Q: What does RPBE//rev-vdW-DF2 give for Cl_ad on the Si-terminated CoSi2(111) slab already carrying 5.4 N adatoms per nm² (A = 1.12 nm²) (remark: the same calculation in rev-vdW-DF2 missed its lab check on clean surfaces; the surface itself rearranges; the layer rearranges into a lower form than its reference; may include a further rebuilding of the surface; the layer is metastable)?
A: The adsorption energy ΔE_ads (exothermic negative) is -2.89 eV and the weakening of adsorption relative to the clean surface (positive if weaker) is -0.14 eV.

Task: estimate the r²SCAN+rVV10 result for ethyl thiol on an unpassivated ruthenium (10-10) surface (not dissociated, surface concentration 1.09E14 cm-2) (remark: this method missed its lab check; at best metastable, as a reacted form is lower in r2SCAN+rVV10).
Answer: adsorbate binding energy E_b (more negative = stronger binding) -2.18 eV